Q: What does r²SCAN give for Ba3Ge2N2 (P21/m)?
A: The superconducting T_c for a Coulomb pseudopotential of 0.10 is 0.00 K and the superconducting T_c for a Coulomb pseudopotential of 0.16 is 0.00 K.

Task: estimate the r²SCAN result for La2GaN3 (C2/c, #15).
Answer: mass-specific isochoric heat capacity at 298 K 0.320 J g⁻¹ K⁻¹

Q: What does r²SCAN + spin-orbit coupling give for 2H-tungsten diselenide (remark: The undoped crystal's own electrons and holes change the coefficient by 10 μV/K or more up to 10¹⁸ per cm³ at 900 K, and the second set's often at heavier doping and lower temperature too. Those values hang on the gap, and on giving electrons and holes the same relaxation time. r2SCAN usually makes a gap too narrow. HSE06 gives these bands a gap of 1.40 eV)?
A: The S_undoped(600 K) with DOS scattering is 304 μV K⁻¹ and the S_undoped(900 K) with DOS scattering is 202 μV K⁻¹.

Q: What does r²SCAN+rVV10 give for barium bromoiodide (Pnma, #62)?
A: The mass-specific isochoric heat capacity at 298 K is 0.214 J g⁻¹ K⁻¹.

Task: estimate the r²SCAN+rVV10 result for Sr2CaMgSe4 (P2/m, #10) (at T = 300 K).
Answer: phonon frequency below which 50% of the heat is carried 52 cm⁻¹ and phonon frequency below which 90% of the heat is carried 127 cm⁻¹

Task: estimate the r²SCAN+U result for BaYCuCoO5 (P4mm, #99) (remark: without LO-TO splitting).
Answer: highest optical phonon frequency at Γ 651 cm⁻¹

Q: What does r²SCAN give for malayaite (CaSnSiO5)?
A: The high-frequency dielectric constant ε_∞ is 3.21, the ionic contribution to the dielectric constant is 15.1, the n is 1.79, the birefringence Δn is 0.048, the normal-incidence reflectance below the band gap is 0.080 and the electronic polarizability is 9.92 Å³ per formula unit.
In experiments on it, the refractive index is 1.784 (malayaite, at 589 nm, single value given for biaxial mineral).

Q: What does PBEsol + spin-orbit coupling give for La3SnTe2 (Immm, #71)?
A: The maximum phonon energy is 18 meV.

Task: estimate the r²SCAN + spin-orbit coupling result for free carriers (electrons) in CaPd3O4 (Pm-3n, #223) (remark: The undoped crystal's own electrons and holes change the coefficient by 10 μV/K or more up to 10²⁰ per cm³ at 300 K, up to 10²¹ at 600 K and up to 10²¹ at 900 K, and the second set's often at heavier doping and lower temperature too. Those values, of which some even have their sign reversed, hang on the overlap, and on giving electrons and holes the same relaxation time. r2SCAN can close a real gap).
Answer: thermopower S with 1e+18 carriers/cm³ at 900 K 26 μV K⁻¹, thermopower S with 1e+19 carriers/cm³ at 900 K 26 μV K⁻¹, thermopower S with 1e+20 carriers/cm³ at 900 K 18 μV K⁻¹ and thermopower S with 1e+21 carriers/cm³ at 900 K -39 μV K⁻¹

Q: What does r²SCAN+U give for Sc3CrO6 (R-3, #148)?
A: The average on-site force constant of Sc is 266 N/m, the average on-site force constant of Cr is 377 N/m and the average on-site force constant of O is 209 N/m.

Task: estimate the HSE06 + spin-orbit coupling result for WMo3Te2Se6 (P3m1, #156).
Answer: number density of carriers of each sign without doping at 600 K 5.1e+16 cm⁻³ and number density of carriers of each sign without doping at 900 K 1.4e+18 cm⁻³

Q: What does r²SCAN give for Zn2GeSiP4 (I-4, #82)?
A: The nearest-neighbour bond length d(Si–P) is 2.26 Å, the nearest-neighbour bond length d(Ge–P) is 2.33 Å and the nearest-neighbour bond length d(Zn–P) is 2.36 Å.